{"formula": "PdZr2Si2", "sg": "P4/mbm, tetragonal", "case": "Pd_{Zr}^{0} center, 40-atom cell, from the pure elements", "xc": "HSE", "remark": "doubtful: it includes the strain energy of another functional's geometry", "E_form [eV]": 1.65}
{"formula": "Ti2Co", "case": "(001) film, about 10 Å thick ({100} on the underlying cubic axes), with Nb for the outermost Ti", "xc": "r²SCAN", "calculated band gap Eg [eV]": 0.00}
{"formula": "Co3Cu", "sg": "P-6m2", "case": "Pd substituting for Cu, 25% Pd", "xc": "WC", "density of electronic states g(E) within roughly 0.4 eV on either side of the Fermi level [states/eV per atom]": 0.985, "DOS spin polarization near EF [%]": -56.98, "total spin moment ms of the cell [Bohr magnetons]": 19.75, "highest spin magnetic moment among all atomic sites [Bohr magnetons]": 1.781}
{"formula": "GaAl3Sb2As2", "sg": "Cmm2, orthorhombic", "xc": "r²SCAN", "me* [mₑ]": 0.14}
{"formula": "MoWCr2N4(11-20)", "sg": "P-6m2, hexagonal", "case": "4.2 Å film", "xc": "r²SCAN", "density of electronic states g(E) within roughly 0.2 eV on either side of the Fermi level [states/eV per atom]": 0.533}
{"formula": "TlYSeTe", "sg": "P-6m2, hexagonal", "xc": "DD-RSH-CAM", "calculated widest gap in the density of states around EF [eV]": 1.607, "calculated E_gap (HOMO-LUMO) [eV]": 1.607}
{"formula": "Bi2OS2", "sg": "Cmc21, orthorhombic", "xc": "GGA-PBEsol", "cell volume per atom [Å³ per atom]": 21.7}
{"formula": "TaRhAl2", "sg": "P4/mmm", "case": "(110) surface, 12.4 Å film", "xc": "r²SCAN", "remark": "doubtful", "density of electronic states g(E) within roughly 0.2 eV on either side of the Fermi level [states/eV per atom]": 0.461}
{"formula": "Mo4TaS10", "sg": "Cm, monoclinic", "case": "freestanding sheet, 1 layer", "xc": "r²SCAN+SOC", "work function Φ [eV]": 5.96}
{"formula": "Ge7Si", "sg": "P1, triclinic", "case": "Mn_{Si} center, 1 in 4", "xc": "r²SCAN", "remark": "doubtful: the moment doesn't fit the electron count, so bands are partly filled on this k-mesh", "calculated E_gap (HOMO-LUMO) [eV]": 0.000}
{"formula": "Al7Ag5Y", "sg": "C2, monoclinic", "case": "Ga_{Al} center (next to 6 Ag, 7 Al and 1 Y), 1 in 14", "xc": "r²SCAN", "substitutional energy [eV]": 0.02}
{"formula": "Zn2KCsAs2", "sg": "P-3m1, trigonal", "xc": "HSE", "heat of formation [eV atom⁻¹]": -0.53}